Computed values

r²SCAN gives Sb substituting for Co (Sb<sub>Co</sub>) in B2 cobalt aluminide (1 in every 16 substituted) a spin polarisation near the Fermi level of 25.71 % and a maximum atom-resolved spin moment of 0.852 Bohr magnetons. r²SCAN predicts that LiTl<sub>2</sub>TiCl<sub>6</sub> (space group R-3) has a spin polarisation near the Fermi level of 99.95 % and a maximum atom-resolved spin moment of 0.880 Bohr magnetons. GGA-PBEsol predicts that the (100) surface of CeAu4Zn2 (space group I4/mmm) (10.4 Å film) has a spin polarisation near the Fermi level of 80.59 % and a maximum atom-resolved spin moment of 0.854 Bohr magnetons. r²SCAN gives LaSmN2 (space group P4/mmm) a spin polarisation near the Fermi level of 88.46 % and a maximum atom-resolved spin moment of 4.948 Bohr magnetons. MS-B86bl predicts that La3CeCu2O8 (space group Amm2) has a spin polarisation near the Fermi level of 35.75 % and a maximum atom-resolved spin moment of 0.175 Bohr magnetons. r²SCAN predicts that the (111) surface of L12 CrPt3 (space group Pm-3m) (8.9 Å film) has a spin polarisation near the Fermi level of 38.60 % and a maximum atom-resolved spin moment of 3.627 Bohr magnetons. GGA-PBEsol gives Co substituting for Ni (Co<sub>Ni</sub>) in normal spinel nickel aluminum oxide (dopant: Co, 25%) a spin polarisation near the Fermi level of -99.94 %, a net magnetic moment of the simulation cell (spin only) of 9 Bohr magnetons and a maximum atom-resolved spin moment of 2.477 Bohr magnetons. r²SCAN predicts that La<sub>2</sub>CoNiO<sub>6</sub> (space group R-3) (remark: doubtful) has a spin polarisation near the Fermi level of -75.69 %.